ZnInSn (P4/nmm, tetragonal) by PBEsol => ΔH_f 0.12 eV/atom
ordered Sn₀.₃₇₅Si₀.₆₂₅ (I4̄2m, tetragonal) by HSE06 => elastic tensor component C13 48.60 GPa, elastic tensor component C33 119.6 GPa, elastic tensor component C44 58.70 GPa, Poisson's ratio (Voigt–Reuss–Hill average) 0.227, empirical Vickers hardness estimate 7.262 GPa, longitudinal wave speed c_L in a polycrystal 5.763 km s⁻¹